Task: estimate the r2SCAN result for Si solutes at the symmetric Σ11 (113)[1-10] tilt boundary in fcc Rh (substitutional solute on the Rh site, 2.78 atoms nm⁻²).
Answer: nearest-neighbour Si–Rh spacing (minimum) 2.42 Å, net atomic charge of the Si solute from Bader analysis 0.76 e and additional expansion perpendicular to the boundary plane vs. the clean boundary -0.04 Å